First-principles data

According to r²SCAN+rVV10, Cs2Nb40Sb11Te4I2 (Imm2) has a ρ of 7.90 g/cm3, a formation energy with respect to competing phases of 40 meV atom⁻¹, an E$_{coh}$ of 5.80 eV per atom and a DOS at E$_F$ of 0.41 per eV per atom.

At the r²SCAN level, rock-salt GaN (Fm-3m) shows a net magnetic moment μ of 0.00 μB per atom.

At the r²SCAN level, Zr$_2$Be$_2$Sb (R-3m) shows a volume of 17.9 Å³ per atom.

According to r²SCAN, triclinic AsGdGe39S7Se32 (P1) has a volume of 24.8 Å³ per atom.

At the r²SCANh level, HgZn15Si16N32 (P1) shows a formation energy of -0.94 eV per atom.

At the r²SCAN level, a (311)-oriented surface of half-Heusler VNiSb shows a r2SCAN E$_{ads}$(H$_2$, molecular) of -0.59 eV.

According to r²SCAN, a (105)-oriented surface of ordered Mg$_{0.5}$Zn$_{0.5}$O (I4$_1$/amd) has a surface energy of 1.24 J/m^2.

At the HSE06 level, Mg5Sn12GeO30 (Amm2) shows a theoretical energy band gap of 1.75 eV.